First-principles data

InGaZnO4 in the amorphous state, O atom (neighbours Ga at 1.86 Å (which has 4 O), In at 2.09 Å (5 O), In at 2.14 Å (6 O)), defect-free, quenched sample 8, 1 eV broadening, energy scale calibrated to ZnO's measured peak | LAK with a full core hole on r2SCAN geometries (remark: such values missed their lab check; a learned potential made the glass) | onset of the O K-edge absorption (where the cross-section reaches 0.25 Mb): 531.56 eV | centroid of the O K-edge absorption (over 528 to 548 eV): 538.59 eV | peak energy of the O K-edge absorption (1st of 4 peaks): 533.2 eV | peak energy of the O K-edge absorption (2nd of 4 peaks): 538.0 eV | peak energy of the O K-edge absorption (3rd of 4 peaks): 541.0 eV | peak energy of the O K-edge absorption (4th of 4 peaks): 545.9 eV